{"formula": "single Mo adatom on the Al(110) surface", "xc": "DFT-PBEsol", "remark": "the same calculation in r2SCAN+rVV10 missed its lab check on metal adatoms; the adatom is metastable, as it's lower once it enters or rearranges the surface", "adatom binding energy relative to the free atom (negative = bound) [eV]": -5.509}
{"formula": "SF4(ads) on clean Mo(110)", "case": "molecularly adsorbed at 0.89 per nm²", "xc": "r2SCAN+rVV10", "remark": "this method missed its lab check; at best metastable, as a reacted form is lower in r2SCAN+rVV10", "adsorption energy (negative if bound) [eV]": -0.40}